hexagonal YZn₃PAs₂ [P6̄m2], under biaxial strain of +2.25% in the (112̄0) plane / DFT-LDA (remark: doubtful) / E(ε) − E(0) 7.937 meV atom⁻¹
MgO, -0.8% [111] uniaxial strain / DFT-LDA / minimum optical phonon frequency ω_min at the Γ point (imaginary modes negative) 419.3 cm⁻¹ / mean high-frequency relative permittivity 3.092 / static refractive index n(0) averaged over directions 1.758 / linear birefringence (e-ray index minus o-ray index) -0.006; vs experimental value: unstrained MgO (Fm-3m): electronic permittivity = 2.95 (square of refractive index), refractive index = 1.74 (at 589 nm)
monoclinic Hf₂Zr₃O₁₀ [C2/m] / GGA-PBE / calculated VBM–CBM gap 3.5 eV
hexagonal Ba₂PtAuAs₂ [P6̄m2], under biaxial strain of -0.75% in the (112̄0) plane / GGA-PBEsol / N(E) within ~0.2 eV of E_F 0.374 states/eV per atom
monoclinic AuCrO₂ [C2/m] / GGA-PBEsol / volume per atom 12 Å³ per atom
TlSe-type InGaSe₂ [I4/mcm], (110) biaxial strain, ε_∥ = +1.5%, ε_⊥ = 0 / HSE06 hybrid DFT / calculated VBM–CBM gap 0.4 eV
HfSn4S10 [P-3m1] / HSE06@PBE / calculated lowest direct bandgap 2.405 eV
rhombohedral CoCuAl₂ [R3m] / MACE-MPA-0 (machine-learned potential) / C44 46.13 GPa / VRH Poisson's ratio 0.336 / polycrystalline P-wave velocity 5.792 km s⁻¹ / aggregate shear-wave velocity V_S 2.876 km s⁻¹ / elastic-constant Debye temperature T_D 405.4 K
rhombohedral Sc₂InGaO₆ [R3] / DFT-LDA (remark: doubtful) / m_h* (harmonic average over directions) 1.704 m_e
tetragonal Cs₂Ag₂TiSe₄ [P4₂/mcm] / DFT-LDA / ΔH_f -1.0 eV per atom
tetragonal Ti₂Co₃Al₃ [P4̄m2], under biaxial strain of -1.5% in the (001) plane / GGA-PBE / ε_zz (z normal to the (001) plane) 1.613 %
K2TaNbO6 [P4/mmm] / DFT-LDA / minimum optical phonon frequency ω_min at the Γ point (imaginary modes negative) -62.95 cm⁻¹